1. ordered Sn1.5Si1.5C2 in Imm2, no. 44: PET-OMAD-S (machine-learned potential) (remark: without LO-TO splitting) ω_max(Γ) 875 cm⁻¹
2. NbCo3Si4 in R3, no. 146: GFN1-xTB (tight binding) (remark: without LO-TO splitting) ω_max(Γ) 425 cm⁻¹
3. Ag5Sn in R32, no. 155: PET-OMat-S (machine-learned potential) (remark: without LO-TO splitting) ω_max(Γ) 152 cm⁻¹
4. Mo2Co3Al in P6_3/mmc, no. 194: PET-OMat-S (machine-learned potential) (remark: without LO-TO splitting) ω_max(Γ) 480 cm⁻¹
5. LaAgGe2Al in I-4m2, no. 119: PET-OMat-S (machine-learned potential) (remark: without LO-TO splitting) ω_max(Γ) 238 cm⁻¹
6. Zr4Pd3Au in Pm: MACE-MPA-0 (machine-learned potential) (remark: without LO-TO splitting) ω_max(Γ) 163 cm⁻¹
7. Pd3CoPtNi5 in Pm, no. 6: EAM (force field) (remark: without LO-TO splitting) ω_max(Γ) 271 cm⁻¹
8. Cs5AuAs2 in R-3m, no. 166: PBEsol (remark: without LO-TO splitting) ω_max(Γ) 194 cm⁻¹
9. Fe8Co4SnGe3 in P-43m, no. 215: PBEsol (remark: without LO-TO splitting) ω_max(Γ) 310 cm⁻¹
10. Zn2SnGeN4 in Pmn2_1, no. 31: PET-MAD-S 1.6 (machine-learned potential) (remark: without LO-TO splitting) ω_max(Γ) 723 cm⁻¹
11. BaAgPTe4 in I-4: PBEsol (remark: doubtful: it relaxed to a cell whose proportions differ from the given one's by over 8%; without LO-TO splitting) ω_max(Γ) 336 cm⁻¹
12. KNaNb2Se6 in Cmm2, no. 35: GAM (remark: doubtful: it relaxed to a cell whose proportions differ from the given one's by over 8%; without LO-TO splitting) ω_max(Γ) 314 cm⁻¹